Computed values

1. Al2Cu (P-3m1): RPBE DOS within ~0.2 eV of E_F 0.270 states/eV per atom, mean Fermi velocity ⟨v_F⟩ 9.360 10⁵ m/s
2. SnSiO4 (F-43m), at 1.5 GPa: RPBE (remark: doubtful) directional harmonic mean hole mass ⟨1/m_h*⟩⁻¹ 2.574 m0
3. NaLaHfNbO6 (F-43m): r²SCAN DOS within ~0.2 eV of E_F 0.263 states/eV per atom
4. MnH2O2 (P-3m1), on the lattice of MgH2O2: LDA c44 37.19 GPa, max. atomic spin moment m_s 4.779 μB, Poisson's ratio (Voigt–Reuss–Hill average) 0.323; vs measured: unstrained MnH2O2 (trigonal, P-3m1): ordered moment = 4.9 μB (for Mn, 4.2 K)
5. rutile hafnium dioxide (P4_2/mnm): MACE-MPA-0 (machine-learned potential) energy difference ΔE with respect to the fluorite structure -51.99 meV per atom
6. ScAlN2 (P3m1): GW (G₀W₀@PBEsol) calculated E_gap 4.14 eV
7. Sr3CdF8 (Pm-3m): PBE formation enthalpy -3.48 eV per atom
8. ZrSi3O8 (R3m): rigid-ion Morse (force field) atomic volume 20.5 Å3/atom